According to r²SCAN+rVV10, CeK4La3S8 (R-3m) has a magnetic moment of 0.06 μB per atom.

According to r²SCAN, BaH7Ta (P21) has a K of 28.8 GPa.